Calculated properties

NbHfRu<sub>4</sub>Si<sub>4</sub> (space group P4/mmm, #123) was studied in PET-OMat-S (machine-learned potential), where its lowest zone-center optical phonon frequency (negative if imaginary) equals -28.61 cm⁻¹.
Within DFT (LDA), tetragonal WO<sub>3</sub> (space group P4/nmm, #129) is found to have a lowest zone-center optical phonon frequency (negative if imaginary) of -153.6 cm⁻¹.
Within DFT-PBE, Zn<sub>2</sub>NiPd (space group Pmmm, #47) (applied [100]–[001] shear of +1.2%) is found to have a lowest zone-center optical phonon frequency (negative if imaginary) of 124.6 cm⁻¹.
Within PET-OMat-S (machine-learned potential), Hg<sub>3</sub>Se<sub>2</sub>Te (space group P-3m1, #164) is found to have a lowest zone-center optical phonon frequency (negative if imaginary) of -72.04 cm⁻¹.